[HSE06] near-interface V_Si at SiO2/4H-SiC(11-20), distance to interface 1: 3.8 Å, within 4H-SiC, site coordination: 4 C (remark: one site in one model; this method missed its lab check): vertical transition level for charge -1 to -2 above the VBM of 4H-SiC = 2.82 eV, structural relaxation energy after vertical charging, q = -1 to q = -2 = 0.42 eV, vertical transition level for charge -2 to -1 above the VBM of 4H-SiC = 2.02 eV, structural relaxation energy after vertical charging, q = -2 to q = -1 = 0.39 eV, mass-weighted displacement ΔQ between charge states -1 and -2 = 1.1 amu^½ Å